O6ScY3 (R-3, rhombohedral), Mg_Y center | r2SCAN with HSE06 band edges (remark: further charges may be stable) | (-/0) level relative to the valence band maximum: 1.26 eV | (-/0) level's depth below the conduction band minimum: 4.95 eV
Mg2N2Zn (I4/mmm, tetragonal), V_Mg center | r2SCAN with HSE06 band edges | ZPL energy for electron capture by the +2 charge state: 0.89 eV | Franck–Condon shift for electron capture at charge +2: 0.59 eV
TiGe2O6 (C2/c), self-trapped hole | DFT-r2SCAN | polaron self-trapping energy: 0.80 eV | level position above the VBM: 2.46 eV | lattice distortion energy: 1.59 eV | activation energy for hopping: 0.34 eV
Mg2Al2S5 (P-3m1), Ni on Mg's site, in the growth that favours it most | r2SCAN+rVV10 with HSE06 band edges | E_f(q = +2, EF = E_VBM): -0.61 eV | E_f(q = +1, EF = E_VBM): -0.27 eV | E_f(q = 0, EF = E_VBM): 0.32 eV | E_f(q = -1, EF = E_VBM): 3.20 eV | E_f(q = -2, EF = E_VBM): 6.58 eV
Ge4La3Pd4 (Immm, orthorhombic), V_Ge^{0} center, 4i site at (0, 0, 0.45), Ge-rich conditions | DFT-r2SCAN | defect formation energy (no ionic relaxation): 2.35 eV | total magnetic moment change ΔM: 0.0 μ_B
(112) Ba2In5Mg3 surface (P-4m2, tetragonal), outermost layer 2 In, subsurface Ba2Mg3In | DFT-r2SCAN | vacuum work function: 3.56 eV
TmAlB4 (Pbam), neutral Al vacancy, Al-rich | DFT-r2SCAN | defect formation energy (no ionic relaxation): 1.17 eV
TiAs (titanium arsenide) (P6_3/mmc, hexagonal), (10-11)-oriented surface, outermost layer a half layer of As, subsurface As and Ti | DFT-r2SCAN | surface energy σ: 1.38 J/m2
Ag1−xHfx (x = 0.5) (P6_3/mmc, hexagonal), random alloy | DFT-r2SCAN | V/N: 19.5 Å^3/atom
RhTa2Te6 (C2/m, monoclinic) | r2SCAN+rVV10 | net moment μ_net of the free-standing layer: 0.74 μB per formula unit | monolayer thickness between outermost atomic centers: 4.07 angstrom | center-to-center distance between adjacent layers in the bulk: 6.47 angstrom | minimum interatomic separation between neighbouring layers: 3.56 angstrom
ZnxMg1−xGeP2 (x = 0.875) (I-42d, tetragonal), random alloy | DFT-r2SCAN | mean separation between nearest-neighbor zinc and phosphorus atoms: 2.37 angstrom | mean separation between nearest-neighbor magnesium and phosphorus atoms: 2.48 angstrom
Ga4O7Sn (Pmn2_1, orthorhombic), Sb_Sn center, at the chemical potential limit most favorable to the defect | r2SCAN with HSE06 band edges (remark: further charges may be stable) | E_f(q = +1, EF = E_VBM): -0.96 eV | E_f(q = 0, EF = E_VBM): 1.71 eV | E_f(q = -1, EF = E_VBM): 5.27 eV